Simulation summary

Task: estimate the RPBE//r2SCAN+rVV10 result for the reaction O-SiCl3* + NH3 → O-SiCl2(NH2)* + HCl (co-reactant's ligand exchange; following O-H* + SiCl4 → O-SiCl3* + HCl; the grafted Si is bonded to one O of the surface) on α-cristobalite SiO2(101) with 4.9 single silanols per nm² (1.63 nm² cell) (remark: r2SCAN+rVV10 missed its lab check on barriers).
Answer: activation barrier (from the adsorbed state) 0.67 eV, transition-state energy (relative to the separated reactants) 0.31 eV, reverse barrier (from the adsorbed state) 0.42 eV and overall barrier (largest rise from any state to a later one, desorption included) 0.67 eV

Q: What does r2SCAN+rVV10 give for Al0.75Sc0.25N:Lu (12.5 cat%), layered hexagonal structure with the layers fixed flat (0 GPa, Al30Sc12Lu6N48 quasirandom supercell, single configuration) (remark: not checked against measurements)?
A: The lattice constant a is 3.469 Å and the lattice constant c is 4.346 Å.

Q: What does harmonic transition-state theory on RPBE//rev-vdW-DF2 give for *CCHCHCHC → *CHCHC + *CHC on the Al-terminated (110) facet of Al3Ti?
A: The log10 of the forward rate constant in s⁻¹ (200 °C) is 0.2, the log10 of the forward rate constant in s⁻¹ (300 °C) is 2.5, the log10 of the forward rate constant in s⁻¹ (400 °C) is 4.1 and the log10 of the backward rate constant in s⁻¹ (300 °C, per site at unit coverages) is 6.2.

Q: What does PBEsol at r2SCAN's lattice give for a C self-interstitial adjacent to interstitial H (C_i–H_i) in 4H-SiC (4H polytype, charge state +1, point group Cs)?
A: The bond length C-H (at the defect) is 1.113 Å.

Task: estimate the r2SCAN+rVV10 result for a surface Al atom (bonded to 5 O, and to O of the adsorbate; 3.4 Å below the adsorbate-free surface's top heavy atom) beside intact adsorbed H2O on amorphous Al2O3 with 7.2 OH per nm² (coverage 0.90 per nm²) (remark: one small patch, and a learned potential made the glass; the surface is metastable, as it has a lower form).
Answer: shortest bond length Al-O 1.78 Å, longest bond length Al-O 1.96 Å and bond length Al-O (to the adsorbate) 2.18 Å

Task: estimate the RPBE//rev-vdW-DF2 result for the H-transfer step from adsorbed CH2CH to the Ru(10-15) surface, CH2CH* → CH2C* + H*.
Answer: activation barrier from the adsorbed reactant 0.07 eV

Q: What does rev-vdW-DF2 give for 3-layer MoSe2 with AbA CaC AcA stacking (bottom-up stacking notation, uppercase anions) (remark: not checked against measurements)?
A: The mean electrostatic potential at layer 2's atoms minus layer 1's (from the bottom) is 61.4 mV and the mean electrostatic potential at layer 3's atoms minus layer 2's (from the bottom) is -9.1 mV.

Q: What does r2SCAN+rVV10 give for a loss peak (mostly the Si-H stretch of SiH bonded to three Si) in the infrared difference spectrum (after less before, reacting groups only, field normal to the surface, 20 cm-1 line width) of the step Si-H* + MoO2Cl2 → Si-MoO2Cl* + HCl on Si(100)-(2×1), with one H on each dimer atom (1.2 nm² cell) (remark: the product may have lower forms)?
A: The harmonic wavenumber is 2157 cm-1.